Ge(111) whose top-layer Ge atoms each carry one H, etch step (*Ge)3Ge(CH3) + HF(g) → (*Ge)2GeF(CH3) + *GeH (HF breaking the Ge-Ge back bond), lateral cell area of 1.25 nm²
functional: transition-state theory on rev-vdW-DF2//r2SCAN+rVV10
remark: r2SCAN+rVV10 missed its lab check on barriers
log10 of the reaction rate per free site (s⁻¹) from the gas at 1 Torr and 25 °C: -26.7
log10 of the reaction rate per free site (s⁻¹) from the gas at 1 Torr and 250 °C: -14.1
log10 of the reaction rate per free site (s⁻¹) from the gas at 1 Torr and 600 °C: -7.3
base-10 logarithm of the forward rate constant in s⁻¹ at 25 °C, with the adsorbed state as the initial state: -19.8

α-cristobalite SiO<sub>2</sub>(101) at a hydroxyl coverage of 4.9 nm⁻² (one OH per silanol Si), reaction O-Si(SiCl3)Cl2* + glycol → O-Si(SiCl3)Cl(OCH2CH2OH)* + HCl (co-reactant's ligand exchange; following O-H* + Si2Cl6 → O-Si(SiCl3)Cl2* + HCl; the grafted Si is bonded to one O of the surface; SiCl3 = trichlorosilyl), periodic cell with a 1.63 nm² cross section
functional: transition-state theory on HSE06-D3(BJ)//r2SCAN+rVV10 with a CCSD(T) cluster correction
remark: r2SCAN+rVV10 missed its lab check on barriers; a higher saddle may lie on the way
log10 of the reaction rate per free site (s⁻¹) from the gas phase at 1 Torr and 100 °C: 1.9
log10 of the reaction rate per free site (s⁻¹) from the gas phase at 1 Torr and 200 °C: 1.1
log10 of the reaction rate per free site (s⁻¹) from the gas phase at 1 Torr and 300 °C: 0.7
log10 of the reaction rate per free site (s⁻¹) from the gas phase at 1 Torr and 400 °C: 0.3
log_10 k(100 °C) for barrier crossing by the adsorbed reactant (k in s⁻¹): 3.6
log_10 k(200 °C) for barrier crossing by the adsorbed reactant (k in s⁻¹): 5.5

hydrogen-passivated Si<sub>0.5</sub>Ge<sub>0.5</sub>(100)-2×1 surface with a single H bonded to every dimer atom, etch step Cl2(g) → Cl (on a further Si) + Cl (on the site's neighbour Si), with the surface's Si-Si parted, and Si-H formed (the first reaction of Cl2 near the Si-Si back bond of (*GeH)(*Si)2SiH), near the site: one Si that starts bonded to Si at 2.35, Ge at 2.38, Ge at 2.40 and Ge at 2.41 Å, 1.22 nm² cell
functional: transition-state theory on HSE06-D3(BJ)//r2SCAN+rVV10
remark: r2SCAN+rVV10 missed its lab check on barriers; another bond may react more easily; its electronic state is in doubt; one random arrangement of the alloy; the path was followed in a higher electronic state
log10 of the reaction rate per free site in s⁻¹ from the gas phase at 1 Torr and 25 °C: -1.0
log10 of the reaction rate per free site in s⁻¹ from the gas phase at 1 Torr and 250 °C: 0.7
log10 of the reaction rate per free site in s⁻¹ from the gas phase at 1 Torr and 600 °C: 1.8
log10 of the forward rate constant (s⁻¹) at 25 °C, starting from the adsorbed reactant: 4.1
log10 of the forward rate constant (s⁻¹) at 250 °C, starting from the adsorbed reactant: 7.8
log10 of the forward rate constant (s⁻¹) at 600 °C, starting from the adsorbed reactant: 9.7

amorphous Al2O3 with 7.2 F per nm², ligand transfer F* + HI → I* + HF, which hands I to a top Al atom (originally bonded to 2 O and 2 F), 1.11 nm² cell
functional: transition-state theory on r2SCAN+rVV10
remark: this method missed its lab check on barriers; a lower path may exist; one patch of a glass that a learned potential made; the barrier may be largely the molecule's release from another site; the surface is metastable, as it has a lower form
log10 of the reaction rate per free site (s⁻¹) from the gas at 1 Torr and 150 °C: -1.0
log10 of the reaction rate per free site (s⁻¹) from the gas at 1 Torr and 250 °C: -0.3
log10 of the reaction rate per free site (s⁻¹) from the gas at 1 Torr and 350 °C: 0.1
base-10 logarithm of the forward rate constant in s⁻¹ at 150 °C, with the adsorbed state as the initial state: 2.8
base-10 logarithm of the forward rate constant in s⁻¹ at 250 °C, with the adsorbed state as the initial state: 4.6
base-10 logarithm of the forward rate constant in s⁻¹ at 350 °C, with the adsorbed state as the initial state: 5.8

(010)-oriented β-Ga<sub>2</sub>O<sub>3</sub> with a hydroxylated surface, 5.8 terminal and 5.8 bridge-bonded OH per nm², reaction O-SnMe(NMe2)2* + H2O → O-SnMe(NMe2)(OH)* + HNMe2 (co-reactant's ligand exchange; following O-H* + SnMe(NMe2)3 → O-SnMe(NMe2)2* + HNMe2; the grafted Sn is bonded to one O and one OH of the surface), 1.37 nm² slab cell
functional: transition-state theory on r2SCAN+rVV10
remark: this method missed its lab check on barriers; a higher saddle may lie on the way; the barrier may be largely the molecule's release from another site
log10 of the reaction rate per free site in s⁻¹ from the gas at 1 Torr and 100 °C: 1.7
log10 of the reaction rate per free site in s⁻¹ from the gas at 1 Torr and 200 °C: 1.7
log10 of the reaction rate per free site in s⁻¹ from the gas at 1 Torr and 300 °C: 1.6
log10 of the reaction rate per free site in s⁻¹ from the gas at 1 Torr and 400 °C: 1.6
base-10 logarithm of the rate constant (s⁻¹) at 100 °C, with the adsorbed state as the initial state: 2.2
base-10 logarithm of the rate constant (s⁻¹) at 200 °C, with the adsorbed state as the initial state: 4.3

slab of Si(111) whose top-layer atoms are each capped with one H, etch step I2(g) → I (on a further Si) + I (on a further Si), with the surface's Si-Si parted, and Si-H formed (the first reaction of I2 near the Si-Si back bond of (*Si)3SiI), periodic slab with a lateral area of 1.15 nm²
functional: transition-state theory on HSE06-D3(BJ)//r2SCAN+rVV10
remark: r2SCAN+rVV10 missed its lab check on barriers; another bond may react more easily
log10 of the reaction rate per free site in s⁻¹ from the gas phase at 1 Torr and 25 °C: -8.6
log10 of the reaction rate per free site in s⁻¹ from the gas phase at 1 Torr and 250 °C: -3.9
log10 of the reaction rate per free site in s⁻¹ from the gas phase at 1 Torr and 600 °C: -1.2
log10 of the forward rate constant (s⁻¹) at 25 °C, starting from the adsorbed reactant: -5.5
log10 of the forward rate constant (s⁻¹) at 250 °C, starting from the adsorbed reactant: 2.4
log10 of the forward rate constant (s⁻¹) at 600 °C, starting from the adsorbed reactant: 6.6